Simulation summary

rigid-ion Morse (force field) run on SnGeO4 (space group Cmmm), -1.2% uniaxial strain along [010] finished: V/N = 10.5 Å3/atom
PBE+D3(BJ) run on TaW3S7Se (space group P3m1), +4.5% shear strain between [1-100] and [0001] finished: mean nearest-neighbour distance = 2.431 angstrom, distance from tantalum to the closest atom in its first coordination shell = 2.444 angstrom, distance from tantalum to the furthest atom in its first coordination sphere = 2.450 angstrom
PET-OMat-S (machine-learned potential) run on CsHgAs3O6 (space group R3), +2% biaxial strain in the (0001) plane finished: V/N = 22.3 Å3/atom
optB88-vdW run on vanadium molybdenum nitride VMoN2 (space group P-6m2) finished: formation energy per atom = -0.96 eV per atom